DFT results

the reaction Si3H8* → SiH3SiH2SiH2* + H* on Si-terminated ZrSi2(021) (axes c < a < b) by rev-vdW-DF2 -> length of the breaking Si-H bond in the transition state 1.83 Å, ν‡ (magnitude of the imaginary frequency, fixed slab) 483 cm⁻¹, Q_ads^TS (Bader, net) -0.47 e, ZPE correction to the forward barrier -0.09 eV
[HfF(OH)5]²⁻ + HF ⇌ [HfF2(OH)4]²⁻ + H2O in water by ωB97M-V/SMD//B3LYP-D4 with 12 explicit outer waters plus a DLPNO-CCSD(T) correction found without them (remark: not checked against measurements, and ωB97M-V/SMD's mean absolute error on binding constants is 1.8 log units) -> log Keq at 25 °C 7.6
α-cristobalite SiO2(101) surface with 4.9 single silanol groups per nm², surface O atom (bonded to H and Si, and to Si of the adsorbate; donating an H bond to O; 0.3 Å below the adsorbate-free surface's top heavy atom) beside intact adsorbed SiH2, coverage 0.61 × 10¹⁴ cm⁻² by r2SCAN+rVV10 (remark: at best metastable, as a reacted form is lower) -> r(O-H) 0.98 Å, r(O-Si) 1.69 Å, O–Si(ads) bond length 1.97 Å, H···O distance of the donated hydrogen bond 2.16 Å
a-Si3N4 with 4.3 NH2/nm² and 4.3 NH/nm², reaction N-H* + Ru(tmm)(CO)3 → N-Ru(CO)3(tmm·H)* (Ru(tmm)(CO)3 = tricarbonyl(trimethylenemethane)ruthenium) at a full inhibitor layer of CF3COOH (bound by CF3COOH + NH2* → C2O2F3* + NH3; 3.4 per nm²), less one molecule per cell,, supercell area of 1.16 nm² by rev-vdW-DF2//r2SCAN+rVV10 (remark: not checked against measurements; its edge-sharing tetrahedra may be unusually reactive; one patch of a glass that a learned potential made; the slab has a lower form) -> reaction energy from the separated reactants to the adsorbed products 0.20 eV
C2H7NO in an aqueous medium, singlet, protonated at alcohol O; ligand, in any protonation state: ethanolamine by B3LYP-D4/C-PCM with 12 explicit outer waters -> ⟨nHB⟩ donated to outer-shell waters 1.3, mean number of hydrogen bonds donated to the solute by outer-shell water molecules 2.7
periodic (101) heterostructure of rutile-structured TiO2 and ZrO2, 1 then 1 cation planes per repeat, zero-stress cell, Pc (No. 7), axes as in ideal rutile by r2SCAN+rVV10 (remark: not checked against measurements; the cell is polar, so this may be a frozen ferroelectric's response; undoped rutile TiO2 comes out much too soft) -> ionic polarisation (point-charge model, formal valences) 15.3 μC/cm²
β-Ga2O3, Hf atom occupying a Ga lattice site (Hf_Ga), octahedral Ga site, +1 charge state, free-carrier scattering neglected, directionally averaged by PBEsol (partly with r2SCAN force constants) + T-matrix and Boltzmann transport (remark: the same calculation in r2SCAN missed its lab check on dopants that give free carriers; the defect's scattering is probably a little low) -> κ_lat(300 K) at a defect concentration of 1×10¹⁷ cm⁻³ 17.0 W m-1 K-1, κL at 300 K with 1 × 10¹⁸ defects/cm³ 16.9 W m-1 K-1, lattice heat conductivity for 1 × 10¹⁹ defects per cubic centimeter at 300 K 16.3 W m-1 K-1, lattice thermal conductivity (LTC) with 1 × 10^20 defects/cm^3 at T = 300 K 13.3 W m-1 K-1, lattice thermal conductivity at 300 K for a defect concentration of 1 × 10²¹ cm⁻³ 7.63 W m-1 K-1
pristine Ru(0001), reaction CoCp(CO)2 → C7H4CoO2* + H* (by C-H scission; CoCp(CO)2 = dicarbonyl(cyclopentadienyl)cobalt), supercell area of 1.01 nm² by optB88-vdW//r2SCAN+rVV10 (remark: r2SCAN+rVV10 missed its lab check on barriers; a lower path may exist) -> activation energy Ea referenced to the adsorbed state 0.72 eV, transition-state energy relative to the separated reactants -2.42 eV